Calculated properties

HSE06 run on GaAl2B2N5 in Imm2, at p = 2 GPa finished: calculated band gap = 4.0 eV
PET-MAD-S 1.6 (machine-learned potential) run on Zr2P2O in C2/m, -3% equibiaxial strain in (100) finished: lowest optical phonon at the zone centre (negative if imaginary) = 104.1 cm⁻¹
PBEsol run on CuAu2Zn in I-4m2 finished: resistivity times mean free path, ρλ (mean over directions) = 8.536 10⁻¹⁶ Ω m², resistivity times mean free path, ρλ (in the basal plane) = 9.248 10⁻¹⁶ Ω m², resistivity times mean free path, ρλ (along c) = 7.398 10⁻¹⁶ Ω m², Poisson's ratio (Hill average) = 0.450
r²SCAN run on InGa3P3Sb in Pm finished: calculated band gap = 0.2 eV
MGGAC run on Mg2ThS4 in Cmmm finished: hole mass (harmonic mean over directions) = 0.893 m_e
vdW-DF3-opt2 run on Ta3S2 in I4/mmm finished: calculated band gap = 0.0 eV
HSE06 run on CrB-type niobium monoboride, -1.6% equibiaxial strain in (001) finished: density of states within about 0.2 eV of the Fermi level = 0.191 states/eV per atom, mean Fermi velocity = 6.732 10⁵ m/s, energy relative to the unstrained cell = 11.83 meV/atom, mean in-plane stress, positive in tension = -10.75 GPa
r²SCAN run on YRuSi in P4/nmm finished: resistivity from phonons at 300 K (in the basal plane) = 42.80 μΩ cm, resistivity from phonons at 300 K (along c) = 41.79 μΩ cm, electron-phonon coupling constant λ = 0.411, electrons' mean free path at 300 K = 4.028 nm
r²SCAN run on AgAuSn in I4mm finished: formation energy = 0.0 eV per atom
HSE06 run on Rb2SiGeH6 in Pm finished: calculated band gap = 3.0 eV
r²SCAN run on Ca2ScAg3 in P4/mmm finished: formation energy = -0.3 eV per atom
HSE03 run on Zr2AuZn in Cmmm finished: lowest optical phonon at the zone centre (negative if imaginary) = 80.87 cm⁻¹
HSE12 run on CdGaAlSSe3 in P1, -2% equibiaxial strain in (001) (remark: without LO-TO splitting) finished: highest zone-center phonon frequency = 428 cm⁻¹
PBEsol run on CaPtAl2 in R3m finished: resistivity times mean free path, ρλ (mean over directions) = 13.37 10⁻¹⁶ Ω m², resistivity times mean free path, ρλ (in the basal plane) = 12.67 10⁻¹⁶ Ω m², resistivity times mean free path, ρλ (along c) = 15.04 10⁻¹⁶ Ω m², Poisson's ratio (Hill average) = 0.245, longitudinal speed of sound in a polycrystal = 4.718 km/s, transverse speed of sound in a polycrystal = 2.741 km/s
mTASK run on hexagonal lanthana, +1.6% equibiaxial strain in (10-10) finished: calculated band gap = 5.5 eV [lab value: unstrained La2O3 (P-3m1): band gap 6.0 eV (approximate)]
PBEsol run on BaSr2Zn in I4/mmm finished: density of states within about 0.2 eV of the Fermi level = 0.944 states/eV per atom